PBEsol predicts that Ge,Ti-codoped polar orthorhombic Hf₀.₅Zr₀.₅O₂ (Pca2₁) with 3.12% Ge and 3.12% Ti on the cation sites (cell and ions relaxed to zero stress, single Hf₁₅Zr₁₅GeTiO₆₄ SQS cell, single-domain state, 1 along the long axis, 3 along P measured from the fluorite phase) (remark: not checked against measurements) has a piezoelectric constant d33 of -2.4 pm/V, a piezoelectric constant d31 of -6.2 pm/V, a piezoelectric constant d32 of -2.5 pm/V, a piezoelectric constant d15 of -6.3 pm/V, a piezoelectric constant d24 of 10.4 pm/V and a piezoelectric constant d33,f of a clamped film (along c) of -4.76 pm/V.
r2SCAN predicts that an O atom (bonded to 2 In and 1 Ga; 3.83 Å from the defect) at an O vacancy (charge +2; the missing O was bonded to 2 In and 1 Ga; nearest metals In at 2.3 Å, In at 2.5 Å, Ga at 3.0 Å, In at 3.2 Å and Ga at 3.4 Å) in am-InGaZnO₄ (remark: such values missed their lab check; a learned potential made the glass) has a quadrupole coupling C_Q of ¹⁷O of 5.22 MHz and a field-gradient asymmetry η of 0.33.
optB88-vdW//rev-vdW-DF2 predicts that OOH* → O₂* + H* on Cu(111) (remark: not checked against measurements) has a reaction energy (each species adsorbed separately) of 0.51 eV.
scalar-relativistic LDA gives an isolated pair of neutral Rb and In atoms (lowest electronic state found, head-on collision, by centre-of-mass energy) (remark: not checked against measurements) a distance of closest approach (at 1000 eV) of 0.681 Å and a distance of closest approach (at 3000 eV) of 0.479 Å.
harmonic transition-state theory on optB88-vdW//rev-vdW-DF2 gives SiH₃Cl* → SiH₃* + Cl* on Mo(111) (remark: the same calculation in rev-vdW-DF2 missed its lab check on barriers; it probably has a faster way to split) a log10 of the forward rate constant in s⁻¹ (200 °C) of 11.9, a log10 of the forward rate constant in s⁻¹ (300 °C) of 12.0, a log10 of the forward rate constant in s⁻¹ (400 °C) of 12.1, a log10 of the backward rate constant in s⁻¹ (300 °C, per site at unit coverages) of -4.2 and a log10 of the reaction probability per collision from the gas (300 °C) of 0.0.
r2SCAN predicts that the complex formed by B on the Al site and a N self-interstitial in wurtzite AlN (most favourable atomic arrangement for each defect charge) (remark: the spin is unsure; not checked against measurements) has a lowest principal value of the elastic dipole (positive if it expands the crystal) (charge +1, Fermi level at the valence band top) of -6.3 eV, a middle principal value of the elastic dipole (positive if it expands the crystal) (charge +1, Fermi level at the valence band top) of 2.6 eV and a highest principal value of the elastic dipole (positive if it expands the crystal) (charge +1, Fermi level at the valence band top) of 8.9 eV.
PBE0-D3(BJ)//ωB97X-D3(BJ) predicts that the gas-phase dissociative electron attachment e⁻ + GaEt2Cl → GaEt2⁻ + Cl (remark: not checked against measurements) has a thermochemical threshold energy at 0 K of 3.72 eV.
PBEsol predicts that monoclinic P21/c HfO₂ doped with 6.25% Si on the cation sites (epitaxially strained to the (111) plane of the polar phase at -1% biaxial strain, in its own lowest-energy orientation, single Hf₃₀Si₂O₆₄ SQS) (remark: not checked against measurements; the monoclinic phase is strongly distorted) has a mean static permittivity (at fixed strain) of 22.5, a static permittivity normal to the film (at fixed strain, with its long axis at about 55° to the film's normal, its twofold axis at about 55° to the film's normal and the normal within its acute angle) of 20.3, a mean optical permittivity of 4.87, a lowest principal static permittivity (at fixed strain) of 15.9, a middle principal static permittivity (at fixed strain) of 22.0 and a highest principal static permittivity (at fixed strain) of 29.5.
one-shot HSE06 on r2SCAN+rVV10 orbitals and geometries predicts that a free-standing TiO₂(110) thin film (rutile, P42/mnm, 4 cation layers) (+2% in-plane biaxial strain, unpassivated) (remark: not checked against measurements) has a surface energy (mean of both faces, relative to the equally strained crystal) of 0.47 J/m2.
HSE06 on r2SCAN geometries predicts that a Zn atom (bonded to 4 O; to 5 O without the defect; 2.04 Å from the defect) at an O vacancy (charge 0; the missing O was bonded to 1 Ga and 3 Zn; nearest metals Ga at 1.4 Å, Zn at 1.7 Å, Zn at 2.0 Å, Zn at 2.2 Å and In at 2.9 Å) in amorphous multicomponent oxide with In, Ga and Zn cations in a mole ratio of 1:1:2 (remark: such values missed their lab check; a learned potential made the glass) has a quadrupole coupling C_Q of ⁶⁷Zn of -28.7 MHz.
ωB97M-V//ωB97X-D3(BJ) gives the gas-phase ion-pair formation e⁻ + SnH(vinyl) → Sn(vinyl)⁺ + H⁻ + e⁻ (remark: not checked against measurements) a thermochemical threshold energy at 0 K of 8.55 eV.
r2SCAN gives an interstitial H2O (molecular or as 2 OH) in a-In-Ga-Zn-O with In:Ga:Zn = 2:1:1 (at a site beside a void where it rests at charge 0 as two hydroxyls, with O bonded to Zn at 1.97 Å, Zn at 2.04 Å, Ga at 2.08 Å, and O bonded to Zn at 2.01 Å, In at 2.23 Å, In at 2.35 Å) (remark: a learned potential made the glass; not checked against measurements, and a related check on crystals missed; one site in one model; includes a lasting rearrangement of the glass) an energy as two hydroxyls less that as the whole molecule of -1.03 eV.